DFT results

A (11-20) slab of trigonal AuAg<sub>4</sub>In (P3m1) (4.4 Å slab) was studied in PBEsol, where its calculated band-gap energy equals 0.0 eV.
Within HSE06, a (010) slab of orthorhombic Sc<sub>3</sub>InGaN<sub>5</sub> (Imm2) (6.8 Å slab) is found to have a calculated band-gap energy of 2.0 eV.
Measurements on bulk LiInSe2 (orthorhombic, Pna21) find a band gap of 2.86 eV (direct). Within rev-vdW-DF2, a (11-20) slab of rhombohedral LiInSe<sub>2</sub> (R-3m) (11.7 Å slab) is found to have a calculated band-gap energy of 1.2 eV.
Within r2SCAN, the (100) surface of ZrNbGa (P4/nmm) (9.6 Å film) is found to have a calculated band-gap energy of 0.0 eV.
orthorhombic CrMn<sub>2</sub>C (Cmcm) was studied in PBEsol, where its calculated band-gap energy equals 0.0 eV.
Within HISS, a (010) slab of monoclinic Ru<sub>3</sub>Co<sub>2</sub>Ni<sub>2</sub> (Cm) (3.9 Å slab) is found to have a calculated band-gap energy of 0.0 eV.
A (0001) film of Ti3Mo2 (about 9 Å thick ({111} on the underlying cubic axes), with Nb for the outermost Ti) was studied in r2SCAN, where its calculated band-gap energy equals 0.0 eV.
tetragonal Pt<sub>5</sub>NiCu<sub>4</sub> (P4/mmm) was studied in HSE06, where its calculated band-gap energy equals 0.0 eV.
orthorhombic CsK<sub>2</sub>I<sub>2</sub>Br (Cmmm) was studied in HSEsol, where its calculated band-gap energy equals 4.7 eV.
A (100) slab of tetragonal Ca<sub>4</sub>Pd<sub>2</sub>N (I4/mmm) (11.7 Å slab) was studied in HSE03, where its calculated band-gap energy equals 0.0 eV.
Within HSE06, the (11-20) surface of IrRhCoCu (P3m1) (4.0 Å film) is found to have a calculated band-gap energy of 0.0 eV.
Within r2SCAN, a (100) slab of orthorhombic Si<sub>2</sub>CSn (Fmm2) (9.2 Å slab) is found to have a calculated band-gap energy of 0.8 eV.
Within HSEsol, monoclinic Sr<sub>2</sub>Ni<sub>2</sub>SnGe<sub>3</sub> (Cm) is found to have a calculated band-gap energy of 0.0 eV.
Within TM, a (110) slab of monoclinic SrCaAg (C2/m) (12.1 Å slab) is found to have a calculated band-gap energy of 0.0 eV.
The (110) surface of Hf4CuZn (P4/mmm) (8.9 Å film) was studied in TM, where its calculated band-gap energy equals 0.0 eV.
monoclinic GaAl<sub>4</sub>P<sub>4</sub>As (Cm) was studied in r²SCAN+D4, where its calculated band-gap energy equals 1.8 eV.
orthorhombic AuCu<sub>2</sub>I<sub>2</sub>Br<sub>2</sub> (Cmm2) was studied in HSE06, where its calculated band-gap energy equals 0.0 eV.
A (100) slab of tetragonal LaOsGe<sub>3</sub> (I4mm) (8.8 Å slab) was studied in PBEsol, where its calculated band-gap energy equals 0.0 eV.
A freestanding sheet of monoclinic Ge<sub>2</sub>SnF<sub>8</sub> (C2/m) (1-layer-thick film) was studied in HSE06, where its calculated band-gap energy equals 4.9 eV.
Within HSE12s, Sc5SeS5 (P-1) is found to have a calculated band-gap energy of 0.0 eV.
Within PBEsol, a (001) slab of cubic Zr<sub>4</sub>CuSe<sub>4</sub>S<sub>4</sub> (F-43m) (10.4 Å slab) is found to have a calculated band-gap energy of 0.0 eV.
cubic MgTm (Pm-3m) was studied in HISS, where its calculated band-gap energy equals 0.0 eV.
Within PBEsol, a (100) slab of tetragonal Cu<sub>2</sub>InFeSe<sub>4</sub> (I-42m) (8.5 Å slab) is found to have a calculated band-gap energy of 0.0 eV.
trigonal LiNi<sub>2</sub>Cu<sub>9</sub> (P-3m1) was studied in r²SCAN+rVV10, where its calculated band-gap energy equals 0.0 eV.
Within r²SCAN+SOC, a (11-20) slab of trigonal AuAgCuIn (P3m1) (7.5 Å slab) is found to have a calculated band-gap energy of 0.0 eV.
Within mBEEF, RbKMg6Cd2P6 (Fmm2) is found to have a calculated band-gap energy of 1.8 eV.
Within BLYP, La2AgCu (Pmn21) is found to have a calculated band-gap energy of 0.0 eV.
A (001) slab of tetragonal Rh<sub>8</sub>Sn (I4/mmm) (7.7 Å slab) was studied in r2SCAN, where its calculated band-gap energy equals 0.0 eV.
Within PBEsol+D3(BJ), the (100) surface of B3N2As (I-4m2) (7.1 Å film) is found to have a calculated band-gap energy of 0.0 eV.
The (11-20) surface of SrAg2Zn (R3m) (4.5 Å film) was studied in rev-vdW-DF2, where its calculated band-gap energy equals 0.0 eV.
Sc6Sb5Te (C2/m) was studied in r2SCAN, where its calculated band-gap energy equals 0.0 eV.
Within vdW-DF3-opt2, a freestanding sheet of monoclinic PdNb<sub>2</sub>S<sub>4</sub>Se<sub>2</sub> (C2/m) (2-layer stack) is found to have a calculated band-gap energy of 0.0 eV.